## thermal Rh ALD on a Rh(100) surface with MeCpRh(CHD) as precursor and H2O as co-reactant, doses: 10 Pa for 2 s then 100 Pa for 10 s, with 5 s purges, chd: 1,3-cyclohexadiene
a mean-field microkinetic model on rev-vdW-DF2 (worse than guessing on published processes) results
remark: this model missed its lab check; the model has no sink for the precursor's carbon, so any that stays limits growth; saturation is unsure, as dense layers rebuild the surface; no growth of Rh, with solid C favoured; that may be false, as this functional puts deposition too far uphill
net Rh growth per cycle (100 °C): 0.00 atoms/nm²
net Rh growth per cycle (200 °C): 0.00 atoms/nm²